First-principles data

Be2Zn2CdSSe4 (space group Imm2)
functional: r2SCAN meta-GGA
calculated band gap: 2.45 eV

ordered Ga0.2Al0.8P0.4As0.6 (space group I-4m2)
functional: HSE06 hybrid DFT
calculated band gap: 2.14 eV